DFT results

## Mo (110), bare, reaction MoO2Cl2 → MoO2Cl* + Cl* at a full inhibitor layer of phenol (bound by phenol → C6H5O* + ½ H2; 2.6 per nm²), A = 1.54 nm² per cell
r²SCAN+rVV10 results
remark: not checked against measurements
E(adsorbed products) − E(separated reactants): -0.37 eV

## the reaction CH3C(O)O* → CH2C(O)O* + H* on Ru(10-11)
optB88-vdW//rev-vdW-DF2 results
remark: not checked against measurements
reaction energy for separately adsorbed reactants and products: 0.01 eV